First-principles data

Task: estimate the HSE06-D3(BJ)//r2SCAN+rVV10 result for the reaction O-GeCl3* + H2O → O-GeCl2(OH)* + HCl (co-reactant's ligand exchange; following O-H* + GeCl4 → O-GeCl3* + HCl; the grafted Ge is bonded to one O of the surface) on α-cristobalite SiO2(101) with 4.9 single silanols per nm² (1.63 nm² cell).
Answer: lowest unoccupied energy level of the product slab with respect to vacuum, without any gaseous by-product -2.25 eV